r²SCAN run on Au7Cd (I4/mmm), (114) surface, slab: large finished: H adsorption energy (r2SCAN) = 0.13 eV, O adsorption energy (r2SCAN) = 1.76 eV, E_ads(H) − E_ads(O) (r2SCAN) = -1.63 eV
r²SCAN run on Mg2HfTi2CN4 (R3m), dilute Cu solute finished: Cu solution energy E_sol = 3.20 eV, Cu dissolution enthalpy under solute-saturated conditions = 3.31 eV, misfit volume of Cu = 8.5 Å³, excess of the dissolution enthalpy at saturation over its element-referenced value = 0.11 eV
r²SCAN run on Ni43Au14BeSi (P3) (remark: the magnetic order is undecided) finished: magnetic moment per atom = 0.5 μB/atom
r²SCAN run on Ni10Co5OsTe32 (C2/m) finished: E_form = -0.2 eV per atom
HSE run on Y6WO12 (R-3) finished: theoretical minimum direct energy gap = 4.60 eV, theoretical SOC-corrected band gap = 4.44 eV
r²SCAN run on Ti4Co4SnSb3H (Cm) finished: E_form = -0.5 eV per atom
r²SCAN run on LiIrCuZn3 (P3m1) finished: volume = 13 A^3/atom
r2SCAN+rVV10 run on Sr9Bi2Te6 (1 2 -1) surface (P2_1/c) (remark: perhaps lowered by a distortion) finished: specific surface energy = 0.6 J m-2
r2SCAN+rVV10 run on Cr3O5 (0 1 1) surface (Cmcm) finished: work function φ = 4.6 eV
r²SCAN run on Li3Sr4Mg3Ga4Al6N15 (P1) finished: E_form = -1.0 eV per atom
r²SCAN run on In4Al5As9 (I-4m2) finished: E_form = -0.5 eV per atom
r2SCAN+rVV10 run on PbNb2S4 (R-3m) finished: magnetic moment per atom = 0.0 μB/atom
r²SCAN run on KSc4As2Te3 (P6_3/mmc) finished: bulk modulus B = 56 GPa
r2SCAN+rVV10 run on HfGe2F8 (0 0 1) surface (C2/m) finished: specific surface energy = 0.1 J m-2
HSE run on CdIn2GeN4 (I-42m) finished: theoretical E_gap = 1.1 eV
HSE run on Ag6Al5Si6BO24 (P2) finished: theoretical minimum direct energy gap = 3.85 eV, theoretical SOC-corrected band gap = 3.80 eV, ρ = 3.05 g/cm^3, ΔE vs. competing phases = 39 meV atom⁻¹
r2SCAN+rVV10 run on Mg3HfBe2B26 (P-1) finished: ρ = 3.44 g/cm^3, ΔE vs. competing phases = 97 meV atom⁻¹, cohesive energy (E_coh) = 5.89 eV per atom
r²SCAN run on TaNi12In2Te2 (I4mm) finished: E_form = -0.2 eV per atom
r²SCAN run on PbMg3Mo6O16 (R-3m) finished: E_form = -2.2 eV per atom
r²SCAN run on Tm3Bi13O24 (R3) finished: E_form = -1.8 eV per atom
r²SCAN run on ZnSi3C2N2 (P-4m2) finished: ρ = 4.08 g/cm^3, ΔE vs. competing phases = 104 meV atom⁻¹, cohesive energy (E_coh) = 5.61 eV per atom
r²SCAN run on BaMn4FeGe3 (P4/mmm) (remark: the magnetic order is undecided) finished: largest atom-resolved magnetic moment = 3.46 μ_B, saturation magnetic polarisation Js = 0.00 T, modulus of the electron spin polarization P(EF) = 0.00 %, magnetic energy difference ΔE = E_other − EFM (lowest-energy other order) = -1 meV per magnetic atom
r²SCAN run on Hf5Pd3 (P4/mmm), (110) surface finished: work function φ = 3.9 eV
r²SCAN run on Mg2Al6B2C5 (R-3c) finished: bulk modulus B = 154 GPa